First-principles data

Q: What does r2SCAN meta-GGA give for ZrPt9Ga2 (P4/mmm)?
A: The Fermi-level density of states g(E_F) in the presence of SOC is 0.53 per eV per atom.

Task: estimate the r2SCAN meta-GGA result for Ti₂Ir₂PdCuAl₂ (P4̄m2, No. 115).
Answer: Fermi-level density of states g(E_F) in the presence of SOC 0.63 per eV per atom

Task: estimate the r2SCAN meta-GGA result for Mg₃PtN (Pm3̄m, No. 221).
Answer: Fermi-level density of states g(E_F) in the presence of SOC 0.32 per eV per atom and atomisation energy per atom including spin-orbit effects 3.72 eV atom⁻¹

Task: estimate the r2SCAN meta-GGA result for Pt₃CuZn₂ (P4/mmm, No. 123).
Answer: Fermi-level density of states g(E_F) in the presence of SOC 0.29 per eV per atom and atomisation energy per atom including spin-orbit effects 4.17 eV atom⁻¹

Q: What does r2SCAN meta-GGA give for TaAl₄ (I4/m, No. 87)?
A: The Fermi-level density of states g(E_F) in the presence of SOC is 0.54 per eV per atom and the atomisation energy per atom including spin-orbit effects is 4.56 eV atom⁻¹.

Task: estimate the r2SCAN meta-GGA result for VAg₂Au₈ (P1̄, No. 2).
Answer: Fermi-level density of states g(E_F) in the presence of SOC 0.35 per eV per atom

Q: What does r2SCAN meta-GGA give for Lu₃TlN (Pm3̄m, No. 221)?
A: The Fermi-level density of states g(E_F) in the presence of SOC is 0.37 per eV per atom.

Q: What does r2SCAN meta-GGA give for Sc₄Hf₃TaN₈ (R3̄m, No. 166)?
A: The Fermi-level density of states g(E_F) in the presence of SOC is 0.25 per eV per atom and the atomisation energy per atom including spin-orbit effects is 7.00 eV atom⁻¹.

Q: What does r2SCAN meta-GGA give for WMo₂ (P1̄, No. 2)?
A: The Fermi-level density of states g(E_F) in the presence of SOC is 0.47 per eV per atom.

Task: estimate the r2SCAN meta-GGA result for Ni4Pd3Pt2 (C2/m).
Answer: Fermi-level density of states g(E_F) in the presence of SOC 0.89 per eV per atom

Task: estimate the r2SCAN meta-GGA result for KBaAu₂H₆ (C2/c, No. 15).
Answer: Fermi-level density of states g(E_F) in the presence of SOC 0.27 per eV per atom

Task: estimate the r2SCAN meta-GGA result for WCo₇ (Fm3̄m, No. 225).
Answer: Fermi-level density of states g(E_F) in the presence of SOC 0.91 per eV per atom and atomisation energy per atom including spin-orbit effects 4.82 eV atom⁻¹

Q: What does r2SCAN meta-GGA give for HfZr₂In (P4/mmm, No. 123)?
A: The Fermi-level density of states g(E_F) in the presence of SOC is 0.93 per eV per atom.

Task: estimate the r2SCAN meta-GGA result for HfRhCuSn (F-43m).
Answer: Fermi-level density of states g(E_F) in the presence of SOC 0.24 per eV per atom

Q: What does r2SCAN meta-GGA give for Co2Pt (Cm)?
A: The Fermi-level density of states g(E_F) in the presence of SOC is 0.80 per eV per atom and the atomisation energy per atom including spin-orbit effects is 4.85 eV atom⁻¹.

Task: estimate the r²SCAN+rVV10 result for PdPtSe₄ (C2/m, No. 12).
Answer: Fermi-level density of states g(E_F) in the presence of SOC 0.32 per eV per atom